At the r2SCAN + harmonic transition-state theory level, an O vacancy near the interface of amorphous SiO2 on β-Ga2O3(-201) (0.4 Å into the amorphous SiO2 from interface 1, total charge +2, reaction: H in the O vacancy + H on a nearby anion → the vacancy + H2) (remark: one path at one site in one model; an end point may not be fully relaxed; more than one step, with one saddle converged; the reactants have a lower arrangement; only H's modes are counted; no tunnelling; not checked against measurements) shows a factor by which the forward reaction is faster with hydrogen than with deuterium at 125 °C of 3.3 and a factor by which the forward reaction is faster with hydrogen than with deuterium at 400 °C of 2.2.

According to r2SCAN + harmonic transition-state theory, an ordinary Si-O bond near the interface of SiO2 with 4H-SiC(11-20) (0.2 Å into the 4H-SiC from interface 1, total charge 0, reaction: Si-O + H2 → Si-H + H-O) (remark: one path at one site in one model; only H's modes are counted, with one too many at the saddle; no tunnelling; not checked against measurements) has a factor by which the forward reaction is faster with hydrogen than with deuterium at 125 °C of 0.3, a factor by which the forward reaction is faster with hydrogen than with deuterium at 400 °C of 0.7, a kH/kD for the reverse reaction at 125 °C of 0.9 and a kH/kD for the reverse reaction at 400 °C of 1.0.

At the r2SCAN+rVV10 + harmonic transition-state theory level, an O dangling bond (backed by two Al) near the interface of amorphous Al2O3 on monolayer MoS2 (1.7 Å into the amorphous Al2O3 from interface 1, total charge 0, reaction: O-H + H′2 → O-H′ + HH′) (remark: one path at one site in one model; an end point may not be fully relaxed; more than one step, with one saddle converged; the path dips below its start; only H's modes are counted; no tunnelling; not checked against measurements) shows a factor by which the forward reaction is faster with hydrogen than with deuterium at 125 °C of 4.4 and a factor by which the forward reaction is faster with hydrogen than with deuterium at 400 °C of 3.2.

According to r2SCAN + harmonic transition-state theory, an O vacancy near the interface of monoclinic HfO2(001) on amorphous SiO2 (0.6 Å into the amorphous SiO2 from interface 2, total charge +1, reaction: H in the O vacancy → the vacancy + H on a nearby anion) (remark: one path at one site in one model; only H's modes are counted, with one too many at the saddle; no tunnelling; not checked against measurements) has a factor by which the forward reaction is faster with hydrogen than with deuterium at 125 °C of 0.7 and a factor by which the forward reaction is faster with hydrogen than with deuterium at 400 °C of 0.8.

At the r2SCAN + harmonic transition-state theory level, missing O atom near the interface of amorphous Hf0.5Zr0.5O2 with amorphous SiO2 (1.2 Å into the amorphous Hf0.5Zr0.5O2 from interface 1, total charge 0, reaction: the O vacancy + H2 → 2 H on its cations) (remark: one path at one site in one model; the H2 is bound to the site; the start differs between HSE06 and r2SCAN; only H's modes are counted; no tunnelling; not checked against measurements) shows a factor by which the forward reaction is faster with hydrogen than with deuterium at 125 °C of 2.1 and a factor by which the forward reaction is faster with hydrogen than with deuterium at 400 °C of 1.9.